First-principles data

Q: What does HSE06 hybrid DFT give for a (110) slab of Ag4TeSe5 (space group I4/m, tetragonal) (18.5 Å film) (remark: doubtful: it includes the strain energy of another functional's geometry)?
A: The E_surf is 0.3 J m-2.

Q: What does r2SCAN meta-GGA give for the (001) surface of LaCoAl (space group P21/c) (10.1 Å film)?
A: The E_surf is 1.3 J m-2.